Ta4Pd (I4/m) by DFT (PBEsol) => volume 17.1 Å³ per atom
Ru1 V2 (P-3m1) by SevenNet-l3i5 (machine-learned potential) => shear modulus (Hill average) 41.09 GPa, Young's modulus (Hill average) 115.9 GPa, elastic constant C11 338.1 GPa, elastic constant C12 209.0 GPa, elastic constant C13 133.2 GPa, elastic constant C33 325.3 GPa
Mg1 Te7 Zn6 (R3m), biaxial ε∥ = +1.5%, (11-20) plane by DFT (PBEsol) => volume 29.2 Å³ per atom
Al3 Co2 W3 (P-62m), biaxial ε∥ = -1.2%, (11-20) plane by EAM (force field) (remark: doubtful: the cells may differ in a second way, such as a distortion that only some of them made, so their differences needn't come from the stated change) => volume 16.0 Å³ per atom
C6H8N3O5Re (P-1), 2 GPa by HSE06+D3(BJ) => calculated smallest direct gap 4.336 eV
Zr3SiAs (Cmcm) by DFT (PBEsol) => lowest optical phonon at the zone centre (negative if imaginary) 75.75 cm⁻¹
Al1 Mo4 Ti1 W2 (R3m), uniaxially strained by -1% along [0001] by r2SCAN meta-GGA => mean transverse strain 0.310 %
Ga3 Pd1 Sr2 (Fmmm) by PET-MAD-S 1.6 (machine-learned potential) => energy of formation -0.63 eV per atom